Computed values

When KGeON [Pca2<sub>1</sub>] is calculated with DFT-r2SCAN, the refractive index for light polarized along the a axis is 1.853, the n<sub>b</sub> is 1.759 and the index of refraction for c-polarized light is 1.885.